First-principles data

K2U2O7 [P21/c], electrons | HSE06 + spin-orbit coupling | S at carrier concentration 1e+21 cm⁻³ and T = 300 K: -73 uV/K
LaO(NO₃) [Pcca], p-type conduction | HSE06 + spin-orbit coupling | S at carrier concentration 1e+18 cm⁻³ and T = 300 K: 783 uV/K | S at carrier concentration 1e+19 cm⁻³ and T = 300 K: 585 uV/K | S at carrier concentration 1e+20 cm⁻³ and T = 300 K: 386 uV/K | S at carrier concentration 1e+21 cm⁻³ and T = 300 K: 188 uV/K
BeS [P6₃mc], p-type conduction | r2SCAN + spin-orbit coupling | S at carrier concentration 1e+18 cm⁻³ and T = 300 K: 527 uV/K | S at carrier concentration 1e+19 cm⁻³ and T = 300 K: 332 uV/K | S at carrier concentration 1e+20 cm⁻³ and T = 300 K: 165 uV/K | S at carrier concentration 1e+21 cm⁻³ and T = 300 K: 68 uV/K
CsLiMoO4 [F-43m], electrons | HSE06 + spin-orbit coupling | S at carrier concentration 1e+18 cm⁻³ and T = 300 K: -702 uV/K | S at carrier concentration 1e+19 cm⁻³ and T = 300 K: -503 uV/K | S at carrier concentration 1e+20 cm⁻³ and T = 300 K: -307 uV/K | S at carrier concentration 1e+21 cm⁻³ and T = 300 K: -131 uV/K
SrSnP [P4/nmm], electron transport | HSE06 + spin-orbit coupling | S at carrier concentration 1e+21 cm⁻³ and T = 300 K: -1 uV/K
naldrettite (Pd₂Sb), electron transport | r2SCAN + spin-orbit coupling (remark: The undoped crystal's own electrons and holes change the coefficient by 10 μV/K or more up to 10²¹ per cm³ at 300 K, up to 10²¹ at 600 K and up to 10²¹ at 900 K, and the second set's often at heavier doping and lower temperature too. Those values, of which some even have their sign reversed, hang on the overlap, and on giving electrons and holes the same relaxation time. HSE06 gives these bands no gap) | S at carrier concentration 1e+18 cm⁻³ and T = 300 K: -1 uV/K | S at carrier concentration 1e+19 cm⁻³ and T = 300 K: -1 uV/K | S at carrier concentration 1e+20 cm⁻³ and T = 300 K: -1 uV/K | S at carrier concentration 1e+21 cm⁻³ and T = 300 K: 1 uV/K
HfP₂ [Pnma], electron transport | r2SCAN + spin-orbit coupling (remark: The undoped crystal's own electrons and holes change the coefficient by 10 μV/K or more up to 10²¹ per cm³ at 300 K, up to 10²¹ at 600 K and up to 10²¹ at 900 K, and the second set's often at heavier doping and lower temperature too. Those values, of which some even have their sign reversed, hang on the overlap, and on giving electrons and holes the same relaxation time. r2SCAN can close a real gap. HSE06 gives these bands no gap) | S at carrier concentration 1e+18 cm⁻³ and T = 300 K: 1 uV/K | S at carrier concentration 1e+19 cm⁻³ and T = 300 K: 2 uV/K | S at carrier concentration 1e+20 cm⁻³ and T = 300 K: 2 uV/K
monoclinic NiP₂ [C2/c], p-type conduction | HSE06 + spin-orbit coupling | S at carrier concentration 1e+18 cm⁻³ and T = 300 K: 470 uV/K | S at carrier concentration 1e+19 cm⁻³ and T = 300 K: 277 uV/K | S at carrier concentration 1e+20 cm⁻³ and T = 300 K: 121 uV/K | S at carrier concentration 1e+21 cm⁻³ and T = 300 K: 63 uV/K
novgorodovaite (Ca₂(C₂O₄)Cl₂·2H₂O), p-type conduction | HSE06 + spin-orbit coupling | S at carrier concentration 1e+18 cm⁻³ and T = 300 K: 759 uV/K | S at carrier concentration 1e+19 cm⁻³ and T = 300 K: 561 uV/K | S at carrier concentration 1e+20 cm⁻³ and T = 300 K: 363 uV/K | S at carrier concentration 1e+21 cm⁻³ and T = 300 K: 170 uV/K
ordered BaTe₀.₅Se₁.₅ [Immm], electron transport | r2SCAN + spin-orbit coupling (remark: The undoped crystal's own electrons and holes change the coefficient by 10 μV/K or more up to 10²⁰ per cm³ at 300 K, up to 10²¹ at 600 K and up to 10²¹ at 900 K, and the second set's often at heavier doping and lower temperature too. Those values, of which some even have their sign reversed, hang on the overlap, and on giving electrons and holes the same relaxation time. r2SCAN can close a real gap. HSE06 gives these bands no gap) | S at carrier concentration 1e+18 cm⁻³ and T = 300 K: -1 uV/K | S at carrier concentration 1e+19 cm⁻³ and T = 300 K: -1 uV/K
nevskite (BiSe) [P-3m1], electrons | r2SCAN + spin-orbit coupling (remark: The undoped crystal's own electrons and holes change the coefficient by 10 μV/K or more up to 10²⁰ per cm³ at 300 K, up to 10²⁰ at 600 K and up to 10²⁰ at 900 K, and the second set's often at heavier doping and lower temperature too. Those values hang on the overlap, and on giving electrons and holes the same relaxation time. r2SCAN can close a real gap. HSE06 gives these bands no gap) | S at carrier concentration 1e+21 cm⁻³ and T = 300 K: -23 uV/K
Bi₃SbTe₆ [R3̄m], electron transport | r2SCAN + spin-orbit coupling (remark: The undoped crystal's own electrons and holes change the coefficient by 10 μV/K or more up to 10¹⁹ per cm³ at 300 K, up to 10¹⁹ at 600 K and up to 10²⁰ at 900 K, and the second set's often at heavier doping and lower temperature too. Those values, of which some even have their sign reversed, hang on the gap, and on giving electrons and holes the same relaxation time. r2SCAN usually makes a gap too narrow. HSE06 gives these bands a gap of 0.12 eV) | S at carrier concentration 1e+18 cm⁻³ and T = 300 K: -4 uV/K